Crystal & Case & Method & Remark & Result \\
\hline
non-crystalline In-Zn oxide of metal composition In:Zn = 1:1 & O atom (bonded to 2 In and 1 Zn; 2.70 Å from the defect) at an O vacancy holding two H (charge 0; as two H on metals; the missing O was bonded to 2 In and 2 Zn; nearest metals Zn at 2.0 Å, In at 2.1 Å, Zn at 2.5 Å, In at 2.7 Å and In at 3.4 Å) & r²SCAN & not checked against measurements; a learned potential made the glass; the structure isn't a minimum in HSE06; with the core hole its sign may differ & initial-state O 1s binding energy relative to the average for oxygen in the defect-free film -0.52 eV; initial-state O 1s core-level shift (CLS) from the same atom's binding energy in the pristine structure -0.16 eV \\
amorphous oxide with a metal composition of In:Ga:Zn = 2:1:3 & O atom (bonded to 1 Ga and 2 Zn; to 1 In, 1 Ga and 2 Zn without the defect; 3.07 Å from the defect) at two interstitial H from a split H2 (charge 0; as one H on metal and a hydroxyl; the metals nearest to either H are Zn at 1.7 Å, Zn at 1.8 Å, Zn at 2.2 Å, In at 2.6 Å and In at 2.8 Å) & r²SCAN & not checked against measurements; a learned potential made the glass; with the core hole its sign may differ & initial-state O 1s binding energy relative to the average for oxygen in the defect-free film 0.16 eV; initial-state O 1s core-level shift (CLS) from the same atom's binding energy in the pristine structure 0.03 eV \\
amorphous In-Ga-Zn oxide (In:Ga:Zn = 1:4:1) & O atom (bonded to 1 Ga and 2 Zn; 1.68 Å from the defect) at interstitial H (charge -1; as a hydroxyl; nearest metals Ga at 2.4 Å, Zn at 2.5 Å, Ga at 2.8 Å, In at 2.8 Å and Zn at 3.0 Å) & r²SCAN & not checked against measurements; a learned potential made the glass; metals trap two of the electrons, and in HSE06 such forms are almost never as stable as charge +1; without the cell's charged background, about 0.2 eV higher per unit of positive charge; with the core hole its sign may differ & initial-state O 1s binding energy relative to the average for oxygen in the defect-free film -0.04 eV; initial-state O 1s core-level shift (CLS) from the same atom's binding energy in the pristine structure 0.32 eV \\
amorphous Ga₂O₃ (a-Ga₂O₃) & O atom (bonded to 3 Ga; 2.91 Å from the defect) at an O vacancy (charge +2; the missing O was bonded to 3 Ga; nearest metals Ga at 2.1 Å, Ga at 2.1 Å, Ga at 2.2 Å, Ga at 3.1 Å and Ga at 3.1 Å) & r²SCAN & not checked against measurements; a learned potential made the glass; without the cell's charged background, about 0.2 eV higher per unit of positive charge; with the core hole its sign may differ & initial-state O 1s binding energy relative to the average for oxygen in the defect-free film 0.32 eV; initial-state O 1s core-level shift (CLS) from the same atom's binding energy in the pristine structure 0.43 eV \\
non-crystalline In-Ga oxide of metal composition In:Ga = 1:5 & O atom (bonded to 3 Ga; 2.79 Å from the defect) at an O vacancy (charge +2; the missing O was bonded to 4 Ga; nearest metals Ga at 2.2 Å, Ga at 2.3 Å, Ga at 3.1 Å, Ga at 3.1 Å and Ga at 3.1 Å) & r²SCAN & not checked against measurements; a learned potential made the glass; includes a lasting rearrangement of the glass; without the cell's charged background, about 0.2 eV higher per unit of positive charge; with the core hole its sign may differ & initial-state O 1s binding energy relative to the average for oxygen in the defect-free film 0.46 eV; initial-state O 1s core-level shift (CLS) from the same atom's binding energy in the pristine structure 0.60 eV \\
amorphous In-Ga oxide (In:Ga = 1:2) & O atom (bonded to 1 In and 2 Ga; 3.10 Å from the defect) (the lower in shift of 2 such) at an O vacancy (charge 0; the missing O was bonded to 2 In and 1 Ga; nearest metals Ga at 1.4 Å, In at 2.1 Å, In at 2.5 Å, Ga at 2.9 Å and Ga at 3.3 Å) & r²SCAN & not checked against measurements; a learned potential made the glass; with the core hole its sign may differ & initial-state O 1s binding energy relative to the average for oxygen in the defect-free film -0.46 eV; initial-state O 1s core-level shift (CLS) from the same atom's binding energy in the pristine structure -0.28 eV \\
non-crystalline In-Zn oxide of metal composition In:Zn = 1:2 & O atom (neighbours Zn at 1.97 Å (which has 4 O), Zn at 1.99 Å (4 O), Zn at 2.09 Å (4 O), In at 2.16 Å (5 O)), pristine, quenched model 4 & r²SCAN & not checked against measurements; a learned potential made the glass & initial-state O 1s binding energy relative to the average for oxygen in the defect-free film 0.16 eV \\
non-crystalline In-Zn oxide of metal composition In:Zn = 5:1 & O atom (bonded to 3 In and 1 Zn; 2.99 Å from the defect) at an O vacancy holding one H (charge +1; as H on metal; the missing O was bonded to 4 In; nearest metals In at 2.0 Å, In at 2.4 Å, In at 2.5 Å, In at 2.7 Å and Zn at 3.1 Å) & r²SCAN & not checked against measurements; a learned potential made the glass; without the cell's charged background, about 0.2 eV higher per unit of positive charge; with the core hole its sign may differ & initial-state O 1s binding energy relative to the average for oxygen in the defect-free film 0.21 eV; initial-state O 1s core-level shift (CLS) from the same atom's binding energy in the pristine structure 0.17 eV \\
amorphous InGaZnO₄ cooled from the melt at 270 K/ps & O atom (bonded to 3 In; 3.22 Å from the defect) at an O vacancy with one H 4.6 Å away (charge +1; as H on metal; the missing O was bonded to 1 In and 3 Zn; the metals nearest to the vacant site are Zn at 1.9 Å, Zn at 2.3 Å, In at 2.6 Å, Zn at 2.9 Å and Ga at 3.2 Å) & r²SCAN & not checked against measurements; a learned potential made the glass; includes a lasting rearrangement of the glass; without the cell's charged background, about 0.2 eV higher per unit of positive charge; with the core hole its sign may differ & initial-state O 1s binding energy relative to the average for oxygen in the defect-free film -0.13 eV; initial-state O 1s core-level shift (CLS) from the same atom's binding energy in the pristine structure -0.11 eV \\
amorphous In-Ga-Zn oxide (In:Ga:Zn = 5:1:6) & O atom (bonded to 1 In and 3 Zn; 3.14 Å from the defect) (the higher in shift of 2 such) at an O vacancy (charge 0; the missing O was bonded to 1 In, 1 Ga and 2 Zn; nearest metals Ga at 1.4 Å, Zn at 1.6 Å, Zn at 1.7 Å, In at 2.7 Å and Zn at 3.3 Å) & r²SCAN & not checked against measurements; a learned potential made the glass; with the core hole its sign may differ & initial-state O 1s binding energy relative to the average for oxygen in the defect-free film 0.36 eV; initial-state O 1s core-level shift (CLS) from the same atom's binding energy in the pristine structure 0.00 eV \\
amorphous oxide with a metal composition of In:Ga:Zn = 10:1:1 & O atom (bonded to 3 In; 2.93 Å from the defect) at interstitial H (charge -1; as a hydroxyl; nearest metals In at 2.3 Å, Zn at 2.4 Å, In at 2.5 Å, In at 2.7 Å and In at 2.9 Å) & r²SCAN & not checked against measurements; a learned potential made the glass; it may ionize in a larger cell; metals trap two of the electrons, and in HSE06 such forms are almost never as stable as charge +1; includes a lasting rearrangement of the glass; without the cell's charged background, about 0.2 eV higher per unit of positive charge; with the core hole its sign may differ & initial-state O 1s binding energy relative to the average for oxygen in the defect-free film -0.07 eV; initial-state O 1s core-level shift (CLS) from the same atom's binding energy in the pristine structure -0.13 eV \\
non-crystalline In-Zn oxide of metal composition In:Zn = 1:3 & O atom (bonded to 1 In and 3 Zn; 3.77 Å from the defect) at two interstitial H from a split H2 (charge 0; as one H on metal and a hydroxyl; the metals nearest to either H are Zn at 1.6 Å, Zn at 1.7 Å, Zn at 2.5 Å, Zn at 2.5 Å and In at 2.7 Å) & r²SCAN & not checked against measurements; a learned potential made the glass; includes a lasting rearrangement of the glass; with the core hole its sign may differ & initial-state O 1s binding energy relative to the average for oxygen in the defect-free film -0.08 eV; initial-state O 1s core-level shift (CLS) from the same atom's binding energy in the pristine structure -0.07 eV \\
non-crystalline In-Ga oxide of metal composition In:Ga = 3:1 & O atom (bonded to 3 In and 1 Ga; 3.40 Å from the defect) at interstitial H (charge +1; as a hydroxyl; nearest metals In at 2.5 Å, In at 2.7 Å, In at 2.9 Å, In at 3.2 Å and In at 3.3 Å) & r²SCAN & not checked against measurements; a learned potential made the glass; without the cell's charged background, about 0.2 eV higher per unit of positive charge; with the core hole its sign may differ & initial-state O 1s binding energy relative to the average for oxygen in the defect-free film 0.68 eV; initial-state O 1s core-level shift (CLS) from the same atom's binding energy in the pristine structure 0.08 eV \\
amorphous In-Ga-Zn oxide (In:Ga:Zn = 4:1:1) & O atom (bonded to 4 In; 2.82 Å from the defect) at an O vacancy holding one H (charge +1; as H on metal; the missing O was bonded to 2 In and 1 Ga; nearest metals Ga at 1.7 Å, In at 2.4 Å, In at 2.6 Å, In at 3.3 Å and In at 3.6 Å) & r²SCAN & not checked against measurements; a learned potential made the glass; without the cell's charged background, about 0.2 eV higher per unit of positive charge; with the core hole its sign may differ & initial-state O 1s binding energy relative to the average for oxygen in the defect-free film 0.07 eV; initial-state O 1s core-level shift (CLS) from the same atom's binding energy in the pristine structure -0.09 eV \\
amorphous oxide with a metal composition of In:Ga:Zn = 1:1:2 & O atom (bonded to 1 In, 1 Ga and 1 Zn; 2.75 Å from the defect) at an O vacancy (charge +2; the missing O was bonded to 1 Ga and 3 Zn; nearest metals Zn at 2.2 Å, Zn at 2.3 Å, Zn at 2.3 Å, Ga at 2.7 Å and Zn at 3.2 Å) & r²SCAN & not checked against measurements; a learned potential made the glass; without the cell's charged background, about 0.2 eV higher per unit of positive charge; with the core hole its sign may differ & initial-state O 1s binding energy relative to the average for oxygen in the defect-free film 0.05 eV; initial-state O 1s core-level shift (CLS) from the same atom's binding energy in the pristine structure 0.43 eV \\
amorphous oxide with a metal composition of In:Ga:Zn = 1:2:1 & O atom (bonded to 1 In and 2 Ga; 3.48 Å from the defect) at an O vacancy holding one H (charge -1; as H on metal; the missing O was bonded to 2 In and 1 Ga; nearest metals Zn at 1.6 Å, Ga at 1.7 Å, In at 2.3 Å, In at 2.5 Å and In at 3.7 Å) & r²SCAN & not checked against measurements; a learned potential made the glass; metals trap two of the electrons, and in HSE06 such forms are almost never as stable as charge +1; without the cell's charged background, about 0.2 eV higher per unit of positive charge; with the core hole its sign may differ & initial-state O 1s binding energy relative to the average for oxygen in the defect-free film -0.13 eV; initial-state O 1s core-level shift (CLS) from the same atom's binding energy in the pristine structure 0.12 eV \\
amorphous In-Ga-Zn oxide (In:Ga:Zn = 3:1:2) & O atom (bonded to 1 In and 3 Zn; 3.14 Å from the defect) at an O vacancy holding one H (charge -1; as H on metal; the missing O was bonded to 1 In and 2 Zn; nearest metals Zn at 1.8 Å, In at 1.9 Å, Zn at 1.9 Å, In at 3.1 Å and Ga at 3.5 Å) & r²SCAN & not checked against measurements; a learned potential made the glass; it may ionize in a larger cell; metals trap two of the electrons, and in HSE06 such forms are almost never as stable as charge +1; without the cell's charged background, about 0.2 eV higher per unit of positive charge; with the core hole its sign may differ & initial-state O 1s binding energy relative to the average for oxygen in the defect-free film -0.47 eV; initial-state O 1s core-level shift (CLS) from the same atom's binding energy in the pristine structure 0.06 eV \\
non-crystalline Ga-Zn oxide of metal composition Ga:Zn = 1:2 & O atom (bonded to 1 Ga and 3 Zn; 3.25 Å from the defect) at an O vacancy (charge +2; the missing O was bonded to 1 Ga and 3 Zn; nearest metals Ga at 1.8 Å, Zn at 2.2 Å, Zn at 2.3 Å, Zn at 2.3 Å and Zn at 3.1 Å) & r²SCAN & not checked against measurements; a learned potential made the glass; without the cell's charged background, about 0.2 eV higher per unit of positive charge; with the core hole its sign may differ & initial-state O 1s binding energy relative to the average for oxygen in the defect-free film 0.39 eV; initial-state O 1s core-level shift (CLS) from the same atom's binding energy in the pristine structure 0.18 eV \\
non-crystalline Ga-Zn oxide of metal composition Ga:Zn = 5:1 & O atom (bonded to 3 Ga; 2.78 Å from the defect) at an O vacancy holding one H (charge -1; as H on metal; the missing O was bonded to 3 Ga; nearest metals Ga at 1.5 Å, Ga at 1.5 Å, Ga at 1.8 Å, Ga at 3.3 Å and Ga at 3.5 Å) & r²SCAN & not checked against measurements; a learned potential made the glass; metals trap two of the electrons; without the cell's charged background, about 0.2 eV higher per unit of positive charge; with the core hole its sign may differ & initial-state O 1s binding energy relative to the average for oxygen in the defect-free film -0.20 eV; initial-state O 1s core-level shift (CLS) from the same atom's binding energy in the pristine structure -0.18 eV \\
amorphous In-Ga-Zn oxide (In:Ga:Zn = 2:3:1) & O atom (neighbours Ga at 1.84 Å (which has 4 O), In at 2.17 Å (5 O), In at 2.45 Å (5 O), In at 2.47 Å (6 O); 2.49 Å from the defect) at an O vacancy holding two H (charge 0; as two H on metals; the missing O was bonded to 1 In and 2 Ga; nearest metals Ga at 1.8 Å, In at 2.2 Å, Ga at 2.4 Å, Ga at 3.4 Å and Ga at 3.8 Å) & r²SCAN & not checked against measurements; a learned potential made the glass; with the core hole its sign may differ & initial-state O 1s binding energy relative to the average for oxygen in the defect-free film -0.16 eV; initial-state O 1s core-level shift (CLS) from the same atom's binding energy in the pristine structure -0.46 eV \\
amorphous oxide with a metal composition of In:Ga:Zn = 1:3:6 & O atom (bonded to 1 In and 3 Zn; 2.95 Å from the defect) at an O vacancy (charge +2; the missing O was bonded to 4 Zn; nearest metals Zn at 2.1 Å, Zn at 2.6 Å, Zn at 2.8 Å, Zn at 2.9 Å and Ga at 3.5 Å) & r²SCAN & not checked against measurements; a learned potential made the glass; without the cell's charged background, about 0.2 eV higher per unit of positive charge; with the core hole its sign may differ & initial-state O 1s binding energy relative to the average for oxygen in the defect-free film -0.21 eV; initial-state O 1s core-level shift (CLS) from the same atom's binding energy in the pristine structure 0.28 eV \\
non-crystalline Ga-Zn oxide of metal composition Ga:Zn = 1:1 & O atom (neighbours Ga at 1.84 Å (which has 4 O), Ga at 1.85 Å (4 O), Zn at 1.93 Å (4 O); 3.76 Å from the defect) at an O vacancy (charge +2; the missing O was bonded to 2 Ga and 1 Zn; nearest metals Ga at 1.9 Å, Zn at 2.0 Å, Ga at 2.7 Å, Ga at 3.3 Å and Zn at 3.4 Å) & r²SCAN & not checked against measurements; a learned potential made the glass; without the cell's charged background, about 0.2 eV higher per unit of positive charge; with the core hole its sign may differ & initial-state O 1s binding energy relative to the average for oxygen in the defect-free film 0.16 eV; initial-state O 1s core-level shift (CLS) from the same atom's binding energy in the pristine structure -0.90 eV \\
amorphous In-Ga-Zn oxide (In:Ga:Zn = 3:1:1) & O atom (bonded to 3 In and 1 Ga; to 3 In without the defect; 3.43 Å from the defect) at interstitial H (charge -1; as a hydroxyl; nearest metals Zn at 2.4 Å, Zn at 2.7 Å, In at 2.7 Å, In at 2.9 Å and In at 2.9 Å) & r²SCAN & not checked against measurements; a learned potential made the glass; metals trap two of the electrons, and in HSE06 such forms are almost never as stable as charge +1; includes a lasting rearrangement of the glass; without the cell's charged background, about 0.2 eV higher per unit of positive charge; with the core hole its sign may differ & initial-state O 1s binding energy relative to the average for oxygen in the defect-free film 0.37 eV; initial-state O 1s core-level shift (CLS) from the same atom's binding energy in the pristine structure 0.14 eV \\
non-crystalline In-Ga oxide of metal composition In:Ga = 2:1 & O atom (bonded to 2 In and 1 Ga; 2.72 Å from the defect) at an O vacancy holding one H (charge +1; as H on metal; the missing O was bonded to 2 In and 2 Ga; nearest metals In at 1.9 Å, Ga at 2.0 Å, In at 2.1 Å, Ga at 2.9 Å and Ga at 3.6 Å) & r²SCAN & not checked against measurements; a learned potential made the glass; includes a lasting rearrangement of the glass; without the cell's charged background, about 0.2 eV higher per unit of positive charge; with the core hole its sign may differ & initial-state O 1s binding energy relative to the average for oxygen in the defect-free film -0.30 eV; initial-state O 1s core-level shift (CLS) from the same atom's binding energy in the pristine structure -0.10 eV \\